DFT results

LAK on r2SCAN geometries gives a Ga atom (bonded to 4 O; 2.33 Å from the defect) at interstitial H (charge +1; as a hydroxyl; nearest metals Ga at 2.3 Å, Zn at 2.3 Å, Ga at 2.7 Å, Ga at 3.0 Å and Ga at 3.6 Å) in a-GaZnO (Ga:Zn = 5:1) (remark: such values missed their lab check; a learned potential made the glass) a ⁷¹Ga C_Q of 11.8 MHz.